{"formula": "rutile TiO₂", "case": "palladium-for-titanium substitution, charge +2, spin 1, about Cs symmetry, nucleus: O with 1 Pd at 1.94 Å and 2 Ti at 2.14 to 2.18 Å, with the most spin, mean of 2 alike", "xc": "r2SCAN on HSE06 geometries", "remark": "a lower, rearranged state exists; in a test radical the isotropic part was over 25% off the all-electron value", "¹⁷O Fermi contact term [MHz]": -40.1, "anisotropic part b of the ¹⁷O hyperfine interaction (A∥ = a_iso + 2b) [MHz]": -49.6}
{"formula": "amorphous Ga-Zn oxide (Ga:Zn = 5:1)", "case": "Zn atom (bonded to 4 O and 1 H; to 5 O without the defect; 2.20 Å from the defect) at an O vacancy with one H 2.9 Å away (charge -1; as H on metal; the missing O was bonded to 3 Ga; the metals nearest to the vacant site are Ga at 1.5 Å, Ga at 1.6 Å, Ga at 2.1 Å, Ga at 3.1 Å and Ga at 3.5 Å)", "xc": "r2SCAN", "remark": "such values missed their lab check; a learned potential made the glass; metals trap two of the electrons", "zinc-67 quadrupolar coupling C_Q [MHz]": -27.3, "quadrupole asymmetry parameter η": 0.27}
{"formula": "Si0.5Ge0.5(100)-(2×1), with one H on each dimer atom, then modified (added HF: 4.9 per nm²)", "case": "recoil ejection of SiF3 from the surface, kick along the outward normal to the group SiF3 as a whole, which has 1 Si-Ge bond to the surface and whose Si lies 1.44 Å below the highest atom, 1.22 nm² cell at 0 K, one trajectory after a recoil of 4.797 eV, the departing fragment being the kicked atoms with any ligands that hung on them, less any that have broken away", "xc": "r2SCAN molecular dynamics", "remark": "may be off, as the trajectory didn't conserve energy well", "restoring force on the departing fragment at 16.3 fs [eV/Å]": 0.83, "restoring force on the departing fragment at 31.3 fs [eV/Å]": 1.29, "restoring force on the departing fragment at 49.3 fs [eV/Å]": 1.60, "restoring force on the departing fragment at 68.8 fs [eV/Å]": 1.79, "restoring force on the departing fragment at 92.8 fs [eV/Å]": 1.75, "restoring force on the departing fragment at 124.3 fs [eV/Å]": 1.43}
{"formula": "cubic In₂O₃", "case": "carbon-for-oxygen substitution, net spin 1 μB at charge +3 and 0 μB at charge +2", "xc": "r2SCAN", "remark": "it has rearranged away from the named sites; a lower state was found; one charge is never the lowest (negative U); from an extrapolated curve; such values missed their lab check", "E_rel (q = +2, from the q = +3 geometry) [eV]": 0.86, "Huang–Rhys factor S for relaxation in charge state +2 from the geometry of charge state +3": 43}
{"formula": "adsorbate-free Ru(0001)", "case": "band of the symmetric W-F stretch of F bonded to Ru and W (one mode per cell) at the reacting site after the step WF5* → WF4* + F* (earlier: WF6 dissociates at its bond to F), 1.0 nm² cell", "xc": "r2SCAN+rVV10", "remark": "such values missed their lab check in r2SCAN+rVV10; the product may have lower forms", "vibrational frequency in the harmonic approximation [1/cm]": 555}
{"formula": "Os2Al3", "sg": "I4/mmm", "case": "free-standing 0.44 nm diameter [110] nanowire, 5 atoms per repeat, as Al3Os2", "xc": "r2SCAN", "remark": "this method missed its lab check on elements' work functions; partly reconstructed from the ideal cut; magnetic here, unlike the bulk, perhaps spuriously", "work function [eV]": 4.15}
{"formula": "InGaZnO4", "sg": "P2/m", "case": "N on O's site next to Sn on Ga's site, with its cations ordered, on the O site with 2 Ga + 2 Zn neighbours at a mean 2.03 Å, net spin 1 μB at charge +3 and 0 μB at charge +2", "xc": "r2SCAN", "remark": "one charge is never the lowest (negative U); the pair isn't bound at some charges; one charge would lose its carrier to a band; this method missed its lab check", "(3+/2+) CTL above the VBM [eV]": -0.36, "(3+/2+) CTL below the CBM [eV]": 2.15}
{"formula": "aqueous cleavage of the Si-O bond of Si(OH)3-OAl(OH)3⁻ (a cluster model of a silicate of Al) by water (helped by H3PO4)", "case": "3 further explicit waters, etchant at 1 mol/L, an alternative to the lowest path found, associative path", "xc": "PBE0-D3(BJ)/SMD//B3LYP-D4", "remark": "this method missed its lab check; the metal has fewer neighbors than in many solids, so may react far more easily than its film; the metal may hold too few waters; forms with a further bridge, which can be much lower, were left out", "Gibbs free energy barrier at 25 °C (largest rise from the reactants or any preceding minimum) [kJ/mol]": 80.2}
{"formula": "hydroxylated hexagonal La2O3(0001), with 10.0 OH per nm²", "case": "band of the O-H stretch of hydrogen-bonded OH bonded to Hf and two La (one mode per cell) at the reacting site after the step O-HfCl3* + H2O → O-HfCl2(OH)* + HCl (earlier: HfCl4 binds at O-H and loses Cl as HCl), 1.2 nm² cell", "xc": "PBEsol", "remark": "such values missed their lab check in r2SCAN+rVV10; one of several forms of this termination; the product may have lower forms", "vibrational frequency in the harmonic approximation [1/cm]": 2971}
{"formula": "adsorbate-free Pd(111)", "case": "O atom (bonded to H and C) of intact adsorbed HCOOH, coverage 0.95 per nm²", "xc": "r2SCAN+rVV10", "O–H bond length [Å]": 1.01, "O–C bond length [Å]": 1.30, "height above the topmost non-hydrogen atom of the adsorbate-free surface [Å]": 2.9}
{"formula": "HBr adsorbed on α-quartz SiO2(0001) with 9.7 F per nm²", "case": "coverage 0.70 per nm², intact", "xc": "r2SCAN+rVV10", "slab deformation energy [eV]": 0.02, "E(adsorbate in adsorbed geometry) − E(relaxed free adsorbate) [eV]": 0.00, "interaction energy of adsorbate and substrate frozen in their adsorbed geometries [eV]": -0.22, "E_ads,nl (nonlocal dispersion part of the adsorption energy) [eV]": -0.11, "adsorption-induced change in zero-point energy [eV]": 0.03, "highest harmonic ν̃ of the adsorbate [1/cm]": 2631}
{"formula": "CH₃CNHCH₂ on the Co/Si-terminated (110) surface of CoSi₂", "xc": "optB88-vdW//rev-vdW-DF2", "remark": "the same calculation in rev-vdW-DF2 missed its lab check", "formation energy (gas-phase references: CH₄, NH₃, H₂) [eV]": 2.41}
{"formula": "γ-InSe", "sg": "R3m", "case": "palladium interstitial defect", "xc": "HSE06", "nearest-neighbor Pd-Se distance (charge state +1) [Å]": 2.63}
{"formula": "vacuum-separated ZrO₂ (001) slab containing 6 cation planes and constructed from the non-centrosymmetric orthorhombic structure (space group Pca2_1)", "case": "polar axis c, 1×2 cell, with 2 × (OH⁻ added on the positive face and H⁺ added on the negative face), doped with 1 N for O and 1 F for O per 53 Å² cell, dopants in the middle layers", "xc": "PBEsol on r2SCAN+rVV10 geometries", "remark": "not checked against measurements; sensitive to the arrangement of H; its sign can depend on which middle layer the dopants took", "ΔE_vac(doped) − ΔE_vac(undoped) with ΔE_vac taken as positive minus negative polar face [eV]": -0.12}
{"formula": "fluorinated monoclinic ZrO2(-111), with 18.0 F per nm²", "case": "reaction Zr* + 4 F* + 3 Hdmae(g) → Zr vacancy + ZrF(dmae)3(g) + 3 HF(g) (dmae = 2-dimethylaminoethoxide) at a top Zr atom (originally bonded to 6 F; already out on the surface, 6.4 Å from its lattice site), in a rebuilt form of the surface, 1.33 nm² cell", "xc": "rev-vdW-DF2//r2SCAN+rVV10", "remark": "r2SCAN+rVV10 missed its lab check on which materials etch; the surface has many rebuilt forms, and lower ones may exist; the surface is metastable, as it has a lower form", "ΔE_overall per atom removed [eV]": 2.25}
{"formula": "interstitial H in amorphous In-Zn oxide (In:Zn = 1:3)", "case": "153-atom sample no. 7", "xc": "HISS + transition-state theory with r2SCAN prefactors", "remark": "a learned potential made the glass; the activation energy is too high, to judge by measurements", "Ea of defect diffusion in charge state +1, 100–400 °C [eV]": 1.32, "log10 of the diffusion pre-exponential factor D0 in cm²/s, charge state +1, 100 to 400 °C": -0.6}